First-principles data

| Crystal | Case | Functional | Remark | Average first-shell distance around germanium [Å] | Shortest distance from Ge to an atom in its first coordination shell [Å] | Maximum Ge–ligand bond length [Å] | Displacement of the Ge atom from its ideal lattice site [Å] | ⟨d<sub>NN</sub>⟩ of the replaced atom in the pure host [Å] | Average relative change in lattice parameter for an unconstrained cell [%] |
|---|---|---|---|---|---|---|---|---|---|
| Zn<sub>2</sub>SnO<sub>4</sub> (P<sub>4122</sub>) with Ge at 1.5×10²¹ cm⁻³ on 6.25% of Zn sites | periodic dopant array (neutral), site among 4 O, lattice not relaxed for doping (undoped r2SCAN), site symmetry 2 | r2SCAN meta-GGA | not checked against measurements; another form is close in energy, and other methods may prefer it | 2.100 | 2.016 | 2.184 | 0.03 | 1.994 | 0.436 |